Simulation summary

When the Sr$_{0.6}$Hf$_{0.4}$O$_{1.4}$/GaN insulator-semiconductor interface is calculated with r2SCAN with hybrid band edges (remark: a learned potential made the glass; this method failed a lab check: barrier for electrons), the electron barrier is 1.727 eV.